Computed values

interstitial C at the asymmetric 52.2° grain boundary (3 -4 0)/(2 -11 10) (Σ75) in bcc Mo, site ranked 118 of 140 from the most stable by a learned potential, 0.67 solute atoms per nm² / DFT-PBEsol (remark: not checked against measurements) / segregation energy relative to the most stable bulk Mo site (negative = bound) -0.21 eV